Simulation summary

r2SCAN on r2SCAN+rVV10 geometries predicts that a Ta atom (in C8H24N4Ta; bonded to 4 N, and to Rh of the surface) of reacted Ta(NMe2)5 (split into C8H24N4Ta (on Rh) and C2H6N (on Rh)) on clean (111) surface of rhodium (adsorbate coverage of 1.01 per nm²) (remark: other products may be lower) has a ground-state Bader charge of Ta of 2.21 e, a Bader charge of Ta with the core hole (hole charge included) of 1.75 e and a screening electrons gained by the adsorbate with the core hole (Bader count, which overstates charge transfer) of 1.15.

transition-state theory on r2SCAN+rVV10 predicts that the reaction Si-OH + H2 → Si-H + H2O of one molecule with one Si-OH bond in a-SiO₂ with OH:Si = 1:6 (Si₃₆O₇₅H₆ cell) (one representative site: d(Si–O) = 1.62 Å, ∠Si–O–H = 124°, attacked Si neighbors 4 O, leaving O neighbors 1 H + 1 Si) (remark: not checked against measurements; the glass is a bond-switching model; no tunnelling or back reaction) has a log10 of the pre-exponential factor in s⁻¹ at 25 °C, including the zero-point contribution of 11.7, a common logarithm of the rate constant in s⁻¹ at T = 400 °C, given a molecule neighboring the bond of -5.1, a log10 per-bond rate (s⁻¹, equilibrated with 1 bar of gas, 400 °C) of -10.8, a log10 of the pre-exponential factor in s⁻¹ at 400 °C, including the zero-point contribution of 11.5, a common logarithm of the rate constant in s⁻¹ at T = 900 °C, given a molecule neighboring the bond of 1.8 and a log10 per-bond rate (s⁻¹, equilibrated with 1 bar of gas, 900 °C) of -3.4.

PBE0-D3(BJ)//ωB97X-D3(BJ) predicts that neutral loss of NCO on electron ionization of gaseous SbH₂(NCO) (products: SbH₂⁺ + NCO + 2 e⁻) (remark: not checked against measurements) has a thermochemical threshold at 0 K of 11.89 eV.

DFT (r2SCAN) predicts that Ti migration by the vacancy mechanism in HfN (space group Fm-3m) (on Hf's site, paired with a vacancy of Hf, rich limits set by the pure elements or spontaneous vacancies, ignoring other compounds) (remark: this method missed its lab check; diffusion in real samples may be far faster) has an activation energy of diffusion with equilibrium vacancies, Hf-rich of 5.00 eV and an activation energy of diffusion with equilibrium vacancies, N-rich of 4.12 eV.

PBE0-D3(BJ) gives gaseous [ScCl3]2 a μ of 0.01 D, a HOMO energy level of -9.41 eV, a theoretical E_LUMO − E_HOMO of 5.99 eV, a zero-point vibrational correction of 22.5 kJ mol⁻¹, a standard molar entropy at 298 K of 488 J/(mol K) and a harmonic vibrational frequency of the most intense IR band of 483 cm^-1.

r2SCAN+rVV10 gives the etch step (*Si)SiF3 + HF(g) → *SiH + SiF4(g) (HF breaking the last Si-Si back bond; once the site has reacted with 2 F2) on F/Si(110) at a coverage of one F on every top-layer Si atom (lateral cell size: 1.25 nm²) (remark: this method missed its lab check on barriers; a higher saddle may lie on the way; a lower path may exist) an activation energy from the adsorbed state of 1.79 eV, a transition-state energy minus the sum of the isolated reactant energies of 1.50 eV and an overall energy barrier (largest increase from any state to a subsequent one, including desorption) of 1.79 eV.

LDA on r2SCAN+rVV10 geometries predicts that the Ru/o-Hf₀.₅Zr₀.₅O₂/Ru stack in short circuit ((111)-oriented Pca2_1 film, (0001)-oriented metal) (thickness: 6 cation planes, alloy: ordered, electrodes: hcp Ru strained to the film, model: abrupt single-domain, P reference: cubic fluorite, top interface: +1/2 N per outermost cation, P direction: bottom to top) (remark: the same calculation in HSE06 missed its lab check) has a Schottky barrier for electrons ΦBn (P away from the contact) of 1.55 eV, a Φn (P pointing toward the interface) of 1.83 eV, a hole SBH at the interface on the tail side of the polarization vector of 2.42 eV and a hole Schottky barrier height with polarization pointing toward the interface of 2.15 eV.

r2SCAN+rVV10 gives dried amorphous SiO2, with strained, exposed Si and 1.4 free OH per nm² (remark: one small patch, and a learned potential made the glass; the surface is metastable, as it has a lower form; a thin slab's edges, which may be those of its other face) a valence band maximum relative to vacuum of -8.00 eV and a CBM vs. vacuum of -2.19 eV.

DFT (r2SCAN) predicts that Cu substituting for Sc at the coincidence interface of Al3Sc(111) with O-terminated α-quartz SiO2(0001) (substituting for Sc 1.2 Å from the interface plane, one solute atom per 0.87 nm², matched at 3:4 surface cells, rotated by 30°, SiO2 strained by 1.7% and 1.7%) (remark: not checked against measurements; an idealized interface, with no sites tried inside the SiO2; the partner has distorted; a lower structure may exist; the solute relaxes over 1 Å off that site) has an impurity segregation energy with respect to a substitutional lattice site in bulk Al₃Sc (negative if bound) of -0.75 eV.

HSE06 on r2SCAN geometries gives an O atom (bonded to 2 Ga and 1 Zn; 3.25 Å from the defect) at interstitial H (charge -1; as a hydroxyl; nearest metals In at 2.6 Å, In at 2.6 Å, In at 3.2 Å, Ga at 3.3 Å and Zn at 3.7 Å) in amorphous In-Ga-Zn oxide (In:Ga:Zn = 3:1:1) (remark: such values missed their lab check; a learned potential made the glass; metals trap two of the electrons, and in HSE06 such forms are almost never as stable as charge +1) a ¹⁷O quadrupolar coupling constant C_Q of 4.87 MHz.

RPBE on rescaled r2SCAN geometries gives a free-standing 0.46 nm diameter [100] nanowire of Ag (space group Fm-3m) (4 atoms per repeat, 300 K, current along the wire) (remark: not checked against measurements) a ballistic quantum conductance at ΔEF = -0.2 eV of 2.95 G₀, a ballistic quantum conductance at ΔEF = -0.1 eV of 2.99 G₀, a ballistic quantum conductance at ΔEF = +0.1 eV of 3.00 G₀ and a ballistic quantum conductance at ΔEF = +0.2 eV of 3.01 G₀.

harmonic transition-state theory on r2SCAN+rVV10//rev-vdW-DF2 predicts that splitting of chemisorbed HCl into chlorine and hydrogen adatoms on Mo(110) pre-covered by chlorine at 8.0 atoms/nm² (periodic surface cell of 1.12 square nanometres) (remark: the same calculation in rev-vdW-DF2 missed its lab check on clean surfaces' barriers; the layer rearranges into a higher form than its reference, and a lower one may exist; any barrier to entering the layer is left out; the saddle is mainly another motion than the bond's breaking) has a common logarithm of the reaction probability per surface collision from the gas phase at 300 °C, layer blocking not included of -4.8.

HSE06-D3(BJ)//r2SCAN+rVV10 predicts that the reaction SiH2Cl2(g) → SiH2Cl* + Cl* (dissociative adsorption) at the two atoms of one dimer (bare Si and bare Si) on H-terminated Si(001)-(2×1) apart from the reaction site, with one subsurface Sb atom directly below the reaction site (2.36 nm² simulation cell) (remark: r2SCAN+rVV10 missed its lab check on barriers) has an activation energy from the adsorbed state of 0.38 eV, a ΔE‡ measured from the infinitely separated reactants of -0.17 eV, a reverse barrier of 1.39 eV and an effective energy barrier (largest climb from any state to any later state on the path) of 0.38 eV.

RPBE predicts that the methanol/Ta(110) adsorption system with a clean substrate surface (coverage 0.81 per nm², reacted: split into CH3O (on Ta) and H (on Ta), 1 O-H bond opened) (remark: the same calculation in r2SCAN+rVV10 missed its lab check; other products may be lower) has a reactive adsorption energy relative to the gas-phase molecule (negative = exothermic) of -2.54 eV.

r2SCAN+rVV10 predicts that a 5-atom Co cluster on bare θ-TaN(0001), ending in Ta (unreacted with the surface) (remark: this method missed its lab check; the slab's magnetism may be an artefact; its magnetic state differs between methods) has an energy of the heaped or upright form less the flat-lying form of 1.67 eV.

hybrid DFT (HSE06) predicts that B on Ga's site next to a vacancy of Ga in wurtzite GaN (space group P63mc) (charge 0, spin 3/2, about C1 symmetry, nucleus: N with 3 Ga at 1.92 to 1.93 Å, 3.61 Å from the atom with the most spin) has a principal component of A(¹⁴N) with the smallest absolute value of -0.08 MHz, a ¹⁴N A-tensor eigenvalue of intermediate magnitude of -0.15 MHz, a principal ¹⁴N hyperfine coupling constant of largest magnitude of 36.8 MHz and a core polarisation term of the ¹⁴N isotropic HFCC of -12.6 MHz.

hybrid DFT (HSE06) predicts that a titanium vacancy in rutile (TiO₂) (charge -1, spin 1/2, about C1 symmetry, nucleus: O with 1 O at 1.30 Å and 2 Ti at 2.14 to 2.37 Å, 1.3 Å from the atom with the most spin) (remark: this charge is never the stable one; the state is in doubt) has an isotropic ¹⁷O hyperfine constant A_iso of -38.3 MHz, a uniaxial hyperfine constant b of the oxygen-17 nucleus (A∥ = a + 2b) of -68.9 MHz, a ¹⁷O CQ of -13.9 MHz, a η of 0.69, a net unpaired spin inside the atomic Voronoi polyhedron of 0.389 electrons and a site-projected net spin of s character (PAW sphere) of 0.007 electrons.

transition-state theory on RPBE//r2SCAN+rVV10 gives the reaction Ga (second layer) + Si (top layer) → Ga (top layer) + Si (second layer) (direct exchange between the top two layers; the two bonded atoms swap places directly, with no adatom or vacancy to help) on bare Si(001)-2×1 surface (2.36 nm² simulation cell) (remark: not checked against measurements; a bare dimer is flat rather than buckled in some state; its electronic state is in doubt) a log10(k/s⁻¹) at 400 °C of 6.5, a log10(k/s⁻¹) at 600 °C of 8.1, a log10(k/s⁻¹) at 800 °C of 9.1 and a log10(k/s⁻¹) at 1000 °C of 9.8.

DFT (r2SCAN) predicts that an O atom (bonded to 2 In and 1 Ga; 3.05 Å from the defect) at interstitial H (charge +1; as a hydroxyl; nearest metals In at 2.6 Å, In at 2.7 Å, In at 2.8 Å, Ga at 2.8 Å and Zn at 2.9 Å) in amorphous InGaZnO₄ cooled from the melt at 270 K/ps (remark: such values missed their lab check; a learned potential made the glass; includes a lasting rearrangement of the glass) has a ¹⁷O quadrupolar coupling constant C_Q of 5.31 MHz and a quadrupole asymmetry parameter η of 0.42.

binary-encounter-Bethe (BEB) theory on Hartree-Fock orbitals with an ωB97M-V threshold predicts that gaseous PdF4 (name: palladium tetrafluoride) (remark: not checked against measurements; its ionization threshold is unsure; Hartree-Fock's electronic state may differ from DFT's) has an electron-impact ionisation rate coefficient for Maxwellian electrons at kT = 2 eV of 8.1e-18 m³/s, an electron-impact ionisation rate coefficient for Maxwellian electrons at kT = 3 eV of 1.7e-16 m³/s, an electron-impact ionisation rate coefficient for Maxwellian electrons at kT = 5 eV of 2.5e-15 m³/s and an electron-impact ionisation rate coefficient for Maxwellian electrons at kT = 10 eV of 2.4e-14 m³/s.

PBE0-D3(BJ) gives the gas-phase reaction LaMe3 + H2O → LaMe2(OH) + CH4 an absolute value of the TS imaginary frequency of 308 cm^-1, a transition-state O-H bond length (bond being broken) of 1.088 Å, a transition-state La-C bond length (bond being broken) of 2.591 Å, a length of the incipient C-H bond at the first-order saddle point of 1.648 Å and a length of the incipient La-O bond at the first-order saddle point of 2.469 Å.

DFT (r2SCAN) gives an aluminum substitutional on zirconium complexed with an interstitial hydrogen atom in ordered Hf₀.₅Zr₀.₅O₂ (space group #7) (polar orthorhombic phase, Hf and Zr in alternate (001) planes, charge -2, C1 symmetry, local vibrational mode: the 3rd highest of 3) a ν_harm of 1106 cm^-1, a vibrational wavenumber in the harmonic approximation using a cell with 96 sites and a single k point of 1124 cm^-1, a harmonic frequency with the defect's H replaced by D of 816 cm^-1 and a ¹⁸O-labelled mode wavenumber in the harmonic approximation (label replacing one ¹⁶O at 2.28 Å from the H of the defect) of 1104 cm^-1.

HSE06+rVV10 on r2SCAN+rVV10 geometries gives one Ta atom on defect-free freestanding single-layer 1H-MoTe₂ (remark: the same calculation in r2SCAN+rVV10 missed its lab check; the top is a crossing of two electronic states) an energy at the penetration transition state, referenced to the free atom of -2.11 eV.

RPBE ΔSCF on r2SCAN+rVV10 geometries gives a surface Ni atom (bonded to 4 Si, and to Cl of the adsorbate; 0.3 Å above the adsorbate-free surface's top heavy atom; one of 2 alike) beside reacted SnCl4 (split into Cl2Sn (on Ni and Si) and 2 × Cl (on Si)) on clean (010)-oriented NiSi surface (Pnma convention, b shorter than a and c) (adsorbate coverage of 0.89 per nm²) (remark: its lab check passed, but had no case like this; the thin slab distorts; the surface is metastable, as it has a lower form; its calibration, in a metal, may not carry over; other products may be lower) a binding energy of the Ni 2p3/2 photoemission line (zero at the Fermi level, calibrated using one measured line) of 852.79 eV.